First-principles data

formula  space group  system  method  remark  effective mass of electrons [m0]
Mg₂ScNbO₆ (magnesium scandium niobium oxide)  P4/mmm  -  PBEsol  -  0.30
HfSSe  -  ultrathin sheet, +2.25% biaxial strain in its plane  LDA  -  0.39
vanadyl arsenate  P1̄  +3% biaxial strain in the (001) plane  LDA  doubtful  4.59
Ca₄GeN₄  P2₁/c  -1.5% biaxial strain in the (010) plane  PBEsol  -  0.36
ordered Na₁.₅Li₁.₅Sb  P3m1  -  PBE  -  0.12
K₂Zn₆O₇ (potassium zinc oxide)  P4₂/mnm  -2.4% biaxial strain in the (001) plane, other dimensions held  r²SCAN  -  0.29
ordered Hf₀.₂₅Zr₀.₇₅S₂  Amm2  -  PBEsol  -  0.16
Zn3S2Te  P3m1  -  PBE  -  0.13